DFT results

Task: estimate the DFT-LDA result for hexagonal tantalum disilicide.
Answer: lattice constant a 4.738 Å, lattice constant c 6.517 Å, density 9.322 g/cm³, mean distance to the nearest neighbour 2.552 Å and shortest distance between two atoms 2.536 Å
When it is measured, a = 4.773, c = 6.552 Å (CrSi2 type) and the density is 9140 kg/m³, or 9.14 g/cm³ (C40).

Q: What does DFT (PBE) give for Cd5S3Te2 [I-4m2, no. 119]?
A: The lattice constant a is 4.409 Å, the lattice constant c is 30.69 Å, the density is 5.084 g/cm³, the mean distance to the nearest neighbour is 2.667 Å and the shortest distance between two atoms is 2.595 Å.

Task: estimate the r2SCAN+D3(BJ) result for Zr substituting for Hf in HfNbSnS6 [P3m1] (1 in 4).
Answer: lattice constant a 3.562 Å, lattice constant c 17.65 Å, mean distance from the doped site to its 6 nearest neighbours 2.543 Å and change in volume per atom 0.068 %

Task: estimate the DFT (r2SCAN) result for AgCu [P4/nmm, no. 129].
Answer: lattice constant a 2.821 Å and lattice constant c 7.241 Å

Task: estimate the DFT (PBEsol) result for a La dopant on a Rb site (La_Rb) in Mo3RbTe3 [P6_3/m, no. 176] (1 in 4).
Answer: lattice constant a 9.465 Å, lattice constant c 4.555 Å, mean distance from the doped site to its 9 nearest neighbours 3.449 Å and change in volume per atom -7.504 %

Task: estimate the DFT (r2SCAN) result for Al4As2PSb [Pm, no. 6].
Answer: lattice constant a 6.673 Å, lattice constant b 4.055 Å and lattice constant c 7.028 Å

Task: estimate the rVV10 result for a Sb dopant on a Te site (Sb_Te) (next to 3 Mo) in MoTe4W [P-6m2, no. 187] (1 in 16).
Answer: lattice constant a 3.605 Å, lattice constant c 14.05 Å, mean distance from the doped site to its 3 nearest neighbours 2.795 Å and change in volume per atom -0.786 %

Task: estimate the DFT (PBEsol) result for a F dopant on a N site (F_N) in titanium nitride (TiN) (1 in 16).
Answer: lattice constant a 4.226 Å, mean distance from the doped site to its 6 nearest neighbours 2.299 Å and change in volume per atom 1.543 %

Q: What does DFT (PBE) give for a substitutional Br atom (Br_Te) in tellurium (Te) [P3_121, no. 152] (1 in 27) (remark: doubtful: the k-mesh, or the interpolation on it, may be too coarse)?
A: The lattice constant a is 4.598 Å, the lattice constant c is 5.806 Å, the mean distance from the doped site to its 2 nearest neighbours is 3.059 Å and the change in volume per atom is -0.249 %.

Q: What does PBE+D3(BJ) give for a P dopant on a Se site (P_Se) (next to 1 As and 2 Hg) in AsHg3ISe4 [P6_3mc, no. 186] (1 in 16)?
A: The lattice constant a is 7.793 Å, the lattice constant c is 9.666 Å, the mean distance from the doped site to its 3 nearest neighbours is 2.431 Å and the change in volume per atom is -0.838 %.

Task: estimate the DFT (PBEsol) result for As2Ga2InSb [P3m1, no. 156].
Answer: lattice constant a 4.216 Å and lattice constant c 10.34 Å

Q: What does DFT (PBE) give for a Bi dopant on a Ge site (Bi_Ge) (site 4 of 5) in C2Ge5Si7 [R3m, no. 160] (1 in 15)?
A: The lattice constant a is 3.756 Å, the lattice constant c is 65.06 Å, the mean distance from the doped site to its 4 nearest neighbours is 2.615 Å and the change in volume per atom is 1.666 %.

Q: What does PBE+D3(BJ) give for MoSeS [P-3m1]?
A: The lattice constant a is 3.210 Å and the lattice constant c is 24.80 Å.

Task: estimate the DFT (PBEsol) result for Sc2Sb2SeTe5 [Cm].
Answer: lattice constant a 14.53 Å, lattice constant b 3.987 Å, lattice constant c 9.332 Å, density 6.453 g/cm³, mean distance to the nearest neighbour 2.867 Å and β of the conventional cell 91.27 °

Q: What does DFT (PBE) give for Al2AsGaP2 [P3m1, no. 156]?
A: The lattice constant a is 3.947 Å and the lattice constant c is 9.668 Å.

Q: What does DFT (PBEsol) give for AgAu2 [Immm, no. 71]?
A: The lattice constant a is 2.854 Å, the lattice constant b is 4.097 Å and the lattice constant c is 8.643 Å.

Task: estimate the DFT (PBE) result for BiH6Na [R-3, no. 148].
Answer: lattice constant a 5.061 Å and lattice constant c 14.90 Å

Q: What does DFT (r2SCAN) give for a C dopant on a P site (C_P) (next to 4 Ga) in AlGa3P4 [P-4m2, no. 115] (1 in 16)?
A: The lattice constant a is 3.812 Å, the lattice constant c is 10.86 Å, the mean distance from the doped site to its 4 nearest neighbours is 2.030 Å and the change in volume per atom is -2.981 %.

Task: estimate the DFT (PBEsol) result for a C dopant on a N site (C_N) (next to 1 In and 5 Sc) in InN4Sc3 [Cmmm, no. 65] (12.5% C).
Answer: lattice constant a 6.406 Å, lattice constant b 9.051 Å, lattice constant c 3.228 Å, mean distance from the doped site to its 6 nearest neighbours 2.275 Å and change in volume per atom 1.272 %

Task: estimate the DFT (PBEsol) result for yttrium tantalate (YTaO4) [P2_1, no. 4].
Answer: lattice constant a 5.134 Å, lattice constant b 5.180 Å, lattice constant c 5.337 Å and β of the conventional cell 97.61 °

Task: estimate the DFT (PBEsol) result for FeMn [Pm-3m].
Answer: lattice constant a 2.783 Å

Task: estimate the DFT (PBE) result for GaAl2AsSb2 [Pm].
Answer: lattice constant a 6.033 Å, lattice constant b 4.296 Å and lattice constant c 12.91 Å

Q: What does DFT (PBE) give for a B dopant on a Si site (B_Si) in sinoite (disilicon dinitride oxide) (1 in 12)?
A: The lattice constant a is 8.894 Å, the lattice constant b is 5.490 Å, the lattice constant c is 4.860 Å, the mean distance from the doped site to its 4 nearest neighbours is 1.563 Å and the change in volume per atom is -2.527 %.

Task: estimate the DFT (PBEsol) result for a sheet of TaS2.
Answer: lattice constant a 3.297 Å, mean distance to the nearest neighbour 2.460 Å, height between the outermost atoms 3.118 Å and mean distance from S to its 3 nearest neighbours 2.460 Å

Q: What does DFT (PBEsol) give for a B dopant on a Si site (B_Si) (site 2 of 2) in alpha-silicon nitride (1 in 12)?
A: The lattice constant a is 7.713 Å, the lattice constant c is 5.555 Å, the mean distance from the doped site to its 4 nearest neighbours is 1.599 Å and the change in volume per atom is -2.734 %.

Task: estimate the DFT (r2SCAN) result for a Se dopant on a Sb site (Se_Sb) in Al4As3Sb [Pmm2, no. 25] (1 in 4).
Answer: lattice constant a 4.061 Å, lattice constant b 8.138 Å, lattice constant c 5.808 Å, mean distance from the doped site to its 4 nearest neighbours 2.559 Å and change in volume per atom -1.696 %

Q: What does DFT (PBE) give for a W dopant on a Nb site (W_Nb) in L21 AlFe2Nb (1 in 8)?
A: The lattice constant a is 5.899 Å, the mean distance from the doped site to its 8 nearest neighbours is 2.522 Å and the change in volume per atom is -0.449 %.

Task: estimate the DFT (PBE) result for L12 AuCu3 [Pm-3m, no. 221].
Answer: lattice constant a 3.796 Å, density 11.77 g/cm³, mean distance to the nearest neighbour 2.684 Å and shortest distance between two atoms 2.684 Å
In experiments on it, a = 3.76 Å (Cu3Au type (L1_2)).

Q: What does DFT (r2SCAN) give for CMoTi [I-4m2, no. 119]?
A: The lattice constant a is 4.266 Å, the lattice constant c is 8.535 Å, the density is 6.662 g/cm³, the mean distance to the nearest neighbour is 2.040 Å and the shortest distance between two atoms is 1.993 Å.

Q: What does DFT (PBEsol) give for a B dopant on a C site (B_C) in CGeSi2 [R3m, no. 160] (1 in 7) (remark: doubtful)?
A: The lattice constant a is 3.420 Å, the lattice constant c is 17.91 Å, the mean distance from the doped site to its 4 nearest neighbours is 2.060 Å and the change in volume per atom is 2.128 %.

Task: estimate the PBE+D3(BJ) result for Bi substituting for Mo (site 1 of 3) in Mo3ReS8 [Pmm2] (1 in 6).
Answer: lattice constant a 3.287 Å, lattice constant b 11.75 Å, lattice constant c 5.618 Å, mean distance from the doped site to its 6 nearest neighbours 2.622 Å and change in volume per atom 5.273 %

Task: estimate the DFT (r2SCAN) result for Cu substituting for Si (next to 1 Ni, 5 Pt and 2 Si) in Pt3NiSi4 [P21/m] (12.5% Cu).
Answer: lattice constant a 5.443 Å, lattice constant b 3.459 Å, lattice constant c 12.04 Å, mean distance from the doped site to its 8 nearest neighbours 2.563 Å and change in volume per atom -0.852 %